Pt3RuLa2P4 in P-4m2, Sc on the La site, 1 of 8 replaced
functional: HSE06
density of states within about 0.4 eV of the Fermi level: 0.296 states/eV per atom

Sn2RhCa, (001)-cut slab, ~15 Å thick
functional: PBEsol
lattice constant a: 4.320 Å
lattice constant b: 10.79 Å
mean distance to the nearest neighbour: 2.741 Å
height between the outermost atoms: 14.02 Å

Pt3ZrMg2 in P4/mmm
functional: mBEEF
density of states within about 0.4 eV of the Fermi level: 0.475 states/eV per atom

Sc2MgB6(10-10) surface in P6/mmm, film thickness 4.7 Å
functional: PBEsol
surface energy: 3.3 J/m²

L12 Pt3Ti in Pm-3m, Ge on the Pt site, 1 of 24 replaced
functional: r²SCAN+SOC
density of states within about 0.4 eV of the Fermi level: 0.860 states/eV per atom

AlCsSe2(001) surface in C2/c, film thickness 11.1 Å
functional: WC
remark: doubtful: it includes the strain energy of another functional's geometry
surface energy: 0.4 J/m²

Ti3Nb3Ge2Si in P-62m
functional: PBEsol
theoretical band gap: 0.0 eV

Cu10RhIn in Cm
functional: WC
density of states within about 0.4 eV of the Fermi level: 0.359 states/eV per atom